Calculated properties

[DFT-r2SCAN] KAg2AsO4 (I-42m), (100) surface, 8.8 Å film: surface formation energy = 0.40 J m⁻²
[PET-OMat-S (machine-learned potential)] ordered Sc0.5In0.5N (R-3m, #166), (10-10) face, 5.6 Å thick film: surface formation energy = 2.22 J m⁻²
[DFT-PBEsol] Ni3Sn (P63/mmc), (0001) surface, 10.6 Å film (remark: doubtful: it includes the strain energy of another functional's geometry): surface formation energy = 1.71 J m⁻²
[DFT (LDA)] ZrHfN2 (P4/mmm), (110) surface, 11.3 Å film (remark: doubtful: it includes the strain energy of another functional's geometry): surface formation energy = 1.95 J m⁻²
[PET-OMat-S (machine-learned potential)] YGdN2 (P4/mmm, #123), (110) face, 7.3 Å thick film: surface formation energy = 0.93 J m⁻²
[DFT (LDA)] layered hexagonal AlN (P63/mmc, #194), (11-20) face, 6.6 Å thick film (remark: doubtful: it includes the strain energy of another functional's geometry): surface formation energy = 2.36 J m⁻²
[PET-OMAD-S (machine-learned potential)] D022 Al3Nb, (100) face, 3.8 Å thick film: surface formation energy = 2.02 J m⁻²
[SCAN] AlGaInAs3 (P3m1, #156), (11-20) face, 10.4 Å thick film (remark: doubtful: it includes the strain energy of another functional's geometry): surface formation energy = 0.66 J m⁻²
[DFT-PBEsol] SnCu3 (P63/mmc, #194), (0001) face, 8.5 Å thick film: surface formation energy = 1.12 J m⁻²
[PET-OMAD-S (machine-learned potential)] GePbCSn (R3m, #160), (11-20) face, 4.1 Å thick film: surface formation energy = 0.60 J m⁻²
[DFT-PBEsol] γ-AlLiO2, (001) face, 9.4 Å thick film: surface formation energy = 1.69 J m⁻²
[PET-OMAD-S (machine-learned potential)] Mo2CoS4 (C2/m), (100) surface, 11.3 Å film: surface formation energy = 2.70 J m⁻²
[DFT (LDA)] Al2InPAs2 (I-4m2, #119), (100) face, 10.1 Å thick film (remark: doubtful: it includes the strain energy of another functional's geometry): surface formation energy = 0.85 J m⁻²
[MACE-MPA-0 (machine-learned potential)] Na2CdSi (F-43m), (110) surface, 4.9 Å film: surface formation energy = 0.23 J m⁻²
[DFT-PBEsol] Pb4TeSSe2 (P4mm, #99), (110) face, 15.4 Å thick film: surface formation energy = 0.22 J m⁻²
[PET-OMat-S (machine-learned potential)] CdPbTe2 (R-3m, #166), (11-20) face, 4.5 Å thick film: surface formation energy = 0.08 J m⁻²
[PET-OMAD-S (machine-learned potential)] Ag2Au3 (Immm, #71), (001) face, 21.5 Å thick film: surface formation energy = 1.19 J m⁻²
[DFT-r2SCAN] B2 LaMg, (110) face, 14.0 Å thick film (remark: doubtful: it includes the strain energy of another functional's geometry): surface formation energy = 0.85 J m⁻²
[BLYP] NbCd3 (Pm-3m), (111) surface, 9.8 Å film (remark: doubtful: it includes the strain energy of another functional's geometry): surface formation energy = 0.95 J m⁻²
[rigid-ion Morse (force field)] ZnMg2O3 (Immm, #71), (010) face, 6.3 Å thick film: surface formation energy = 1.07 J m⁻²
[DFT-PBEsol] wurtzite MgSe (P63mc), (10-10) surface, 14.6 Å film: surface formation energy = 0.47 J m⁻²
[DFT-PBEsol] AlGaMnCr3 (P4mm, #99), (110) face, 4.1 Å thick film (remark: doubtful): surface formation energy = 2.19 J m⁻²
[CHGNet 0.3.0 (machine-learned potential)] AlB2N3 (Cc, #9), (010) face, 4.0 Å thick film: surface formation energy = 1.60 J m⁻²
[DFT-PBEsol] PtCu5 (C2/m), (100) surface, 12.9 Å film (remark: doubtful: it includes the strain energy of another functional's geometry): surface formation energy = 1.64 J m⁻²